DFT results

formula  functional  remark  result
tetragonal ZnSnSb₂ (100)/cubic GaSb (100) heterostructure, coincidence cell 2  r²SCAN+rVV10 with dielectric-dependent hybrid r²SCAN band edges  not checked against measurements  VBO (ZnSnSb₂ − GaSb) 0.07 eV; CBO (ZnSnSb₂ − GaSb) -0.18 eV
tetragonal MgF₂ (100)/rhombohedral Bi₂Te₃ (0001) heterostructure  r²SCAN+rVV10 with HSE06 band edges  -  VBO (MgF₂ − Bi₂Te₃) -6.15 eV; CBO (MgF₂ − Bi₂Te₃) 3.40 eV